[TASK] In₂Al₃P₂As₃ (Imm2, #44), (100)-oriented surface, d_slab = 6.1 Å: calculated band gap = 0.86 eV
[HSE06] iron nitride (Fe₈N), (101) slab, thickness ≈ 8 Å, Co substituted for the outermost Fe: calculated band gap = 0.00 eV